Compound & Space group & System & Functional & N(E) within ~0.4 eV of E$_F$ [states/eV per atom] \\
\hline
Sn$_4$S$_3$Se$_4$Te & P3m1 & on the lattice of W4S3Se4Te & r2SCAN+D3(BJ) & 0.427 \\